Formula; Symmetry; Method; Result
Rb2U2VS6; C2/m; r2SCAN+rVV10; "V–S nearest-neighbor distance 2.57 Å; U–S nearest-neighbor distance 2.70 Å; Rb–S nearest-neighbor distance 3.29 Å"
KAlAs₂O₇; No. 2; r2SCAN meta-GGA; "As–O nearest-neighbor distance 1.65 Å; Al–O nearest-neighbor distance 1.87 Å; K–O nearest-neighbor distance 2.77 Å"
Rb4LaY3Te8; R-3m; r2SCAN+rVV10; "Y–Te nearest-neighbor distance 3.11 Å; La–Te nearest-neighbor distance 3.21 Å; Rb–Te nearest-neighbor distance 3.56 Å"
WCrMn₂Fe₂Al₂; No. 115; r2SCAN meta-GGA; "Fe–Al nearest-neighbor distance 2.57 Å; W–Fe nearest-neighbor distance 2.57 Å; Cr–Mn nearest-neighbor distance 2.58 Å; Mn–Al nearest-neighbor distance 2.58 Å"
Sr₂Ag₁₇; No. 166; r2SCAN meta-GGA; "NN Ag–Ag separation 2.78 Å; Sr–Ag nearest-neighbor distance 3.40 Å"
AgNbWO₆; No. 163; r2SCAN meta-GGA; "W–O nearest-neighbor distance 1.92 Å; Nb–O nearest-neighbor distance 1.99 Å; Ag–O nearest-neighbor distance 2.45 Å"
Ba₂Au₆Ga; No. 164; r2SCAN meta-GGA; "Au–Ga nearest-neighbor distance 2.71 Å; Ba–Au nearest-neighbor distance 3.32 Å"
Rb₃CeNp₂S₆; No. 12; r2SCAN+rVV10; "Np–S nearest-neighbor distance 2.84 Å; Ce–S nearest-neighbor distance 2.87 Å; Rb–S nearest-neighbor distance 3.32 Å"
Sc₂MnFeGe₂; No. 72; r2SCAN meta-GGA; "Fe–Ge nearest-neighbor distance 2.59 Å; Mn–Ge nearest-neighbor distance 2.60 Å; Sc–Ge nearest-neighbor distance 2.74 Å"
V₃WMo₈; No. 71; r2SCAN meta-GGA; "V–Mo nearest-neighbor distance 2.66 Å; NN Mo–Mo separation 2.68 Å; W–Mo nearest-neighbor distance 2.70 Å"
RhAu₅Zn₈; No. 82; r2SCAN meta-GGA; "Rh–Zn nearest-neighbor distance 2.55 Å; Au–Zn nearest-neighbor distance 2.62 Å"
BaMgGa₃; No. 119; r2SCAN meta-GGA; "NN Ga–Ga separation 2.63 Å; Mg–Ga nearest-neighbor distance 2.75 Å; Ba–Ga nearest-neighbor distance 3.47 Å"